AlAsSe3 (C2/m) by rVV10 -> lowest optical phonon at the zone centre (negative if imaginary) 41.80 cm⁻¹
GeSi3 (I-42d), -1.5% uniaxial strain along [100] by r²SCAN -> lowest optical phonon at the zone centre (negative if imaginary) 122.2 cm⁻¹
ordered MgAs0.5P3.5 (P1, #1), -1% biaxial strain in the (001) plane by PET-MAD-S 1.6 (machine-learned potential) -> lowest optical phonon at the zone centre (negative if imaginary) 110.3 cm⁻¹
InAl5As3Sb3 (P3m1, #156), -0.5% biaxial strain in the (11-20) plane by GGA-PBEsol -> lowest optical phonon at the zone centre (negative if imaginary) 31.72 cm⁻¹